Simulation summary

r2SCAN+rVV10 shifted to the HSE06 gap run on C9H13N3O3 (P-1, No. 2) finished: n∞ = 1.69, high-frequency relative permittivity = 2.87, 589 nm refractive index = 1.73, birefringence Δn at long wavelengths = 0.271, birefringence (λ = 589 nm) = 0.299, νd = 22
r²SCAN run on Al2Pt3PdLa2 (P3m1, No. 156) finished: mean atomic volume = 20.8 Å3/atom
HSE06 run on Na3CoIn3O8 (R-3m) finished: calculated band-gap energy = 2.72 eV
r²SCAN run on AuCu3Pd2 (Cmmm, No. 65) finished: spectral reflectance R(λ) at 450 nm = 55 %, spectral reflectance R(λ) at 550 nm = 61 %, spectral reflectance R(λ) at 633 nm = 65 %, spectral reflectance R(λ) at 650 nm = 66 %
r²SCAN run on Zn3CuLa3 (Imm2, No. 44) finished: width of the energy range where the principal components of Re ε differ in sign = 0.00 eV, interband ε2 averaged over 800–2500 nm = 50
r²SCAN run on W2Cr3Ge (R-3m) finished: dNN(Cr–Cr) = 2.38 Å, shortest Cr–Ge bond length = 2.45 Å, shortest W–Ge bond length = 2.80 Å
r²SCAN run on TlPdY (P-62m, No. 189) finished: Tl 6p orbital occupancy per atom = 2.2, barycentre of the filled part of the Tl 6p band referenced to the Fermi energy = -2.24 eV
r2SCAN + SOC run on KNaIn2Br6 (R3) finished: band gap Eg including spin-orbit coupling (r2SCAN) = 1.77 eV
r²SCAN run on AlInAg2Pd2Hf2 (P-4m2, No. 115) finished: absorption cross section per unit volume of a small sphere in water from 400 to 700 nm = 17 μm²/μm³, absorption cross section per unit volume of a small sphere in water from 700 to 1350 nm = 5.4 μm²/μm³
r2SCAN+rVV10 run on C11H14O8 (P21, No. 4) finished: valence-band separation Ev1 − Ev2 = 0.00 eV
r2SCAN+U run on W2InO2F6 (Cm, No. 8) finished: mean atomic volume = 15.1 Å3/atom
r²SCAN run on PdTiHf (P4/mmm, No. 123) finished: spectral reflectance R(λ) at 450 nm = 62 %, spectral reflectance R(λ) at 550 nm = 60 %, spectral reflectance R(λ) at 633 nm = 63 %, spectral reflectance R(λ) at 650 nm = 62 %
r2SCAN + SOC run on C16H16O2S (P-1) finished: valence-band spin-splitting energy = 0.00 meV, α (VB spin splitting) = 0.00 eV Å, SOC-induced conduction-band spin splitting = 0.00 meV, conduction band spin splitting parameter αc = 0.00 eV Å
r2SCAN + SOC run on nitronium nitrate (N2O5) finished: valence-band spin-splitting energy = 0.00 meV, α (VB spin splitting) = 0.00 eV Å, SOC-induced conduction-band spin splitting = 0.00 meV, conduction band spin splitting parameter αc = 0.00 eV Å
r2SCAN+rVV10 run on CaLaN (P4/nmm) finished: L* (CIELAB colour) = 57, CIE a* = 19, colour coordinate b* = 8, chroma in the CIE L*a*b* colour space = 21
r²SCAN run on hexagonal epsilon-NbN finished: ε2 at 3 eV excluding the intraband (Drude) term = 7.9, ε2 at 5 eV excluding the intraband (Drude) term = 5.0